| crystal | symmetry | theory | excess enthalpy over a mechanical mixture of C2/m Al$_{2}$O$_{3}$ and C2/m Ga$_{2}$O$_{3}$ [meV atom⁻¹] |
|---|---|---|---|
| AlGa$_{3}$O$_{6}$ (aluminum gallium oxide) | Cm | MACE-MPA-0 (machine-learned potential) | 1.061 |
| Al$_{3}$GaO$_{6}$ (aluminum gallium oxide) | Cm | revPBE+D3 | -0.270 |